DFT results

We ran DFT (r2SCAN) on an O vacancy in amorphous InGaZnO4 of low density (5.24 g/cm³) (168-atom sample no. 6, Fermi level at the conduction band minimum, against ½O2) (remark: a learned potential made the glass; not checked against measurements; corrected for the glass's own relaxation) and found that its minimum formation energy among the sites for charge +2 is 2.65 eV.